Task: estimate the harmonic transition-state theory on r2SCAN+rVV10//rev-vdW-DF2 result for the reaction CH2CH* → C2H2* + H* on Sc/Si-terminated ScSi(010) (axes c < a < b) (remark: the same calculation in rev-vdW-DF2 missed its lab check on barriers; the program warned about an electronic state).
Answer: log10 of the backward rate constant in s⁻¹ (300 °C, per site at unit coverages) 3.6

Q: What does harmonic transition-state theory on RPBE//rev-vdW-DF2 give for the conversion of adsorbed IrCl3 and adsorbed aluminum into adsorbed IrCl2 and adsorbed AlCl on Ir(111) (remark: a bond is so stretched that an adsorbate may be little more than its pieces)?
A: The log10 of the backward rate constant in s⁻¹ (300 °C, per site at unit coverages) is -3.6.

Task: estimate the harmonic transition-state theory on r2SCAN+rVV10//rev-vdW-DF2 result for the reaction Si2H6* → SiH3SiH2* + H* on Ni/Si-terminated NiSi(111) (remark: the same calculation in rev-vdW-DF2 missed its lab check on barriers; no saddle was found on the path).
Answer: log10 of the backward rate constant in s⁻¹ (300 °C, per site at unit coverages) 0.6 and log10 of the reaction probability per collision from the gas (300 °C) 0.0

Task: estimate the harmonic transition-state theory on RPBE//rev-vdW-DF2 result for the dissociation of adsorbed BF<sub>3</sub> into adsorbed BF<sub>2</sub> and F on Rh(211).
Answer: log10 of the backward rate constant in s⁻¹ (300 °C, per site at unit coverages) 9.2 and log10 of the reaction probability per collision from the gas (300 °C) -12.3